Computed values

Rb2CePuSe4 [P2/m, No. 10] by r²SCAN+rVV10 shifted to the HSE06 gap -> refractive index at long wavelengths 2.14, electronic permittivity 4.59, refractive index at 589 nm 2.26, birefringence at long wavelengths 0.162, birefringence at 589 nm 0.245, onset of direct absorption at 1 per μm 2.24 eV
Rb3FeSe4 [C2, No. 5] by r²SCAN+rVV10 shifted to the HSE06 gap -> refractive index at long wavelengths 2.23, electronic permittivity 4.99, refractive index at 589 nm 2.52, birefringence at long wavelengths 0.375, birefringence at 589 nm 0.539, onset of direct absorption at 1 per μm 1.78 eV
Ca2AgO3 [C2/m] by r²SCAN shifted to the HSE06 gap -> refractive index at long wavelengths 3.33, refractive index at 589 nm 1.75
K3CeBi2Se6 [C2/m] by r²SCAN+rVV10 shifted to the HSE06 gap -> refractive index at long wavelengths 2.42, electronic permittivity 5.87, refractive index at 589 nm 2.55, birefringence at long wavelengths 0.177, birefringence at 589 nm 0.217, onset of direct absorption at 1 per μm 4.31 eV
Rb2CuPuBr6 [C2/m, No. 12] by r²SCAN+rVV10 shifted to the HSE06 gap -> refractive index at long wavelengths 1.79, electronic permittivity 3.21, refractive index at 589 nm 1.83, birefringence at long wavelengths 0.065, birefringence at 589 nm 0.085, Abbe number 26
zircon-type NdCrO4 by r²SCAN+U shifted to the HSE06 gap -> refractive index at long wavelengths 2.03, electronic permittivity 4.11, refractive index at 589 nm 2.10, birefringence at long wavelengths 0.138, birefringence at 589 nm 0.123, onset of direct absorption at 1 per μm 2.34 eV
Sr2ErNpN4 [P2/m, No. 10] by r²SCAN shifted to the HSE06 gap -> refractive index at long wavelengths 2.61, electronic permittivity 6.81, refractive index at 589 nm 2.75, birefringence at long wavelengths 0.332, birefringence at 589 nm 0.191, onset of direct absorption at 1 per μm 1.65 eV
OsOCl2 [Immm, No. 71] by r²SCAN+rVV10 shifted to the HSE06 gap -> refractive index at long wavelengths 3.42, refractive index at 589 nm 3.73